Within rev-vdW-DF2, the reaction Rh(EtCp)(chd)* → Rh(chd)* + (EtCp)* on Rh(211) precovered with 7.3 CO per nm² (1.78 nm² cell, chd: 1,3-cyclohexadiene) (remark: the barrier may be far too high, as the path may not begin at the reactant's lowest pose; a lower path may have been missed) is found to have a Rh-C distance in the transition state (breaking bond) of 3.32 Å, a magnitude of the transition state's imaginary frequency (rigid slab) of 56 cm-1, a net Bader charge on the adsorbate in the transition state of 0.60 e and a zero-point correction to the forward barrier of -0.04 eV.

Within rev-vdW-DF2, the reaction Rh(CH2CHCH2)* → Rh* + CH2CHCH2* on Al/Rh-terminated RhAl(110) precovered with 3.0 Cl per nm² (in-plane cell area 1.01 nm²) (remark: DFT didn't follow the whole path) is found to have a Rh-C distance in the transition state (breaking bond) of 2.34 Å, a magnitude of the transition state's imaginary frequency (rigid slab) of 119 cm-1, a net Bader charge on the adsorbate in the transition state of -1.06 e and a zero-point correction to the forward barrier of -0.09 eV.